## InBrCl$_2$ in No. 1
r2SCAN+D3(BJ) results
volume: 28.3 Å³/atom

## TiVZn$_4$ in No. 123
MACE-MPA-0 (machine-learned potential) results
remark: without LO-TO splitting
highest zone-center phonon frequency: 218 cm-1

## AgSnI$_3$ in No. 1
GGA-PBEsol results
density: 5.640 g/cm³
mean distance from the I site to its first shell of neighbours: 3.065 Å

## ZnRb2GeS4 in No. 121
rSCAN results
volume: 25.2 Å³/atom

## YIn2S3 in P-3m1
LDA results
remark: doubtful: it includes the strain energy of another functional's geometry
formation energy: -1.13 eV/atom

## W$_2$B in No. 140
PET-OMAD-S (machine-learned potential) results
remark: without LO-TO splitting
highest zone-center phonon frequency: 559 cm-1

## WMoO6 in R3m, at 6 GPa
HSE results
calculated smallest direct gap: 3.324 eV

## BaInGa$_3$ in No. 119, (001) biaxial strain, ε = +1%
r²SCAN results
volume: 24.5 Å³/atom

## NiSb$_2$ in No. 225, using the PtSb$_2$ cell parameters
SevenNet-l3i5 (machine-learned potential) results
remark: without LO-TO splitting
highest zone-center phonon frequency: 32 cm-1

## In$_4$C$_2$SSe in No. 82
r²SCAN results
elastic constant C13: 67.64 GPa
elastic constant C33: 111.0 GPa
elastic constant C44: 54.54 GPa
Poisson's ratio (Hill average): 0.300
longitudinal speed of sound in a polycrystal: 4.834 km/s
transverse speed of sound in a polycrystal: 2.584 km/s

## Hf$_3$ZrCN$_3$ in No. 71
r2SCAN+SOC results
formation energy: -1.75 eV/atom

## CoNi$_2$Cd$_3$ in No. 123
r²SCAN results
remark: without LO-TO splitting
highest zone-center phonon frequency: 213 cm-1

## ZrSn$_3$S$_5$Se$_3$ in No. 160
MACE-MPA-0 (machine-learned potential) results
formation energy: -0.61 eV/atom

## tetragonal HfNbO4 in I-4m2, P = 4 GPa
SCAN results
density of states within about 0.2 eV of the Fermi level: 0.847 states/eV per atom

## ZrSnSe$_3$Te in No. 156, using the ZrTiSe$_3$Te cell parameters
rVV10 results
density of states within about 0.2 eV of the Fermi level: 0.390 states/eV per atom

## RaNiBr$_6$ in No. 166, using the RaPdBr$_6$ cell parameters
SCAN results
density of states within about 0.2 eV of the Fermi level: 0.329 states/eV per atom

## Mg2Ti3Ag in P4/mmm
optB88-vdW results
remark: doubtful: it relaxed to a cell whose proportions differ from the given one's by over 8%
formation energy: 0.22 eV/atom

## ScInSe$_2$O$_6$F$_2$ in No. 6
OFR2 results
remark: doubtful
mean electron effective mass: 0.97 m_e

## YCu$_5$Te in No. 123
HSE results
formation energy: 0.09 eV/atom

## Ti$_3$NiPd$_2$Ge$_3$ in No. 38
r2SCAN+SOC results
density of states within about 0.2 eV of the Fermi level: 0.492 states/eV per atom

## TaAu$_2$ in No. 139
HSE results
volume: 17.2 Å³/atom

## Mg$_3$SSe$_2$ in No. 71, (001) biaxial strain, ε = -2%
WC results
calculated band gap: 1.79 eV

## Si$_4$C$_3$Ge in No. 121, uniaxial [110] strain of -0.5%
MN12-SX results
calculated smallest direct gap: 0.998 eV

## Cu5SnSb in P4/mmm
PET-OMat-S (machine-learned potential) results
volume: 16.1 Å³/atom